- WOF3 [P212121, orthorhombic]: optB88-vdW//rev-vdW-DF2 (remark: not checked against measurements; open d shells are described poorly without a U) enthalpy of formation (from solid W and O₂ gas and F₂ gas) -2.62 eV per atom
- polar orthorhombic (Pca21) Hf0.5Zr0.5O2 with W on 12.5% of the cation sites and compensating vacancies on 6.25% of the cation sites, stress-free, one quasi-random Zr14Hf12W4O64 cell, uniform polarization reversal with oxygen crossing the cation planes, through Pbcm: r²SCAN (remark: not checked against measurements; the polar phase is strongly distorted) transition-state energy for polarization switching, relative to the initial polar state 179.8 meV per formula unit, energy of the polarization-reversed state with respect to the starting state, for a fixed dopant arrangement 7.0 meV per formula unit, Ps = ΔP/2 along the c axis 86.2 μC/cm²
- monoclinic ZrO2 [P21/c, monoclinic], Hg incorporated on the Zr sublattice, total spin moment of 0 μB in the +2 charge state and 1 μB in the +1 charge state: r²SCAN (remark: the host also self-traps holes; such energies were too low in their lab check) Franck-Condon photoionization energy for hole release from charge +2 1.02 eV
- amorphous oxide with a metal composition of In:Ga:Zn = 5:1:3, In atom (bonded to 5 O; to 6 O without the defect; 2.52 Å from the defect) at an O vacancy (charge 0; the missing O was bonded to 3 In; nearest metals In at 2.0 Å, Zn at 2.2 Å, In at 2.4 Å, In at 2.5 Å and In at 2.9 Å): HSE06 on r²SCAN geometries (remark: such values missed their lab check, which had only other elements; a learned potential made the glass; the structure isn't a minimum in HSE06; it may ionize in a larger cell) nuclear quadrupole interaction constant C_Q(¹¹⁵In) 168 MHz
- Al2Ti [Cmmm, orthorhombic], Al vacancy, a < b setting: r²SCAN + transition-state theory with r²SCAN vibrations (remark: this method missed its lab check on diffusion in compounds) log10(D_defect,c / cm² s⁻¹) at 300 °C -11.8
- free-standing (001) slab of tetragonal (P42/nmc) HfO2 with 6 cation layers, (a, b, c) = (3.6, 3.6, 5.2) Å for indexing, 2:1 Cl-for-O exchange on both faces, 1 O replaced per face per 25 Å² cell: one-shot HSE06 on r²SCAN+rVV10 orbitals and geometries (remark: not checked against measurements) parent bulk phase energy with the monoclinic (P21/c) bulk set to zero 155.5 meV per cation
- amorphous SiO2 with 4.1 F atoms/nm²: PBEsol ΔSCF on r²SCAN+rVV10 geometries (remark: its lab check passed, but had no case like this; one small patch, and a learned potential made the glass; the surface is metastable, as it has a lower form) Si 2p3/2 binding energy (interior line, about 5 Å deep, referenced to the vacuum level, calibrated to one measured line) 109.25 eV, O 1s binding energy (interior line, about 5 Å deep, referenced to the vacuum level, calibrated to one measured line) 538.77 eV
- amorphous InGaZnO4 (quenching rate = 270 K/ps) with one O atom replaced by F, O site originally coordinated by two Ga (1.88, 1.91 Å), Zn (2.09 Å) and In (2.28 Å), EF at the CBM, referenced to ½F2 and ½O2: DD-PBE0 (remark: a learned potential made the glass; not checked against measurements; one site in one model; may include the glass's own relaxation; the ion has left its site, so it's more like an interstitial near a neutral vacancy; includes a lasting rearrangement of the glass) E_f (q = -1) 0.28 eV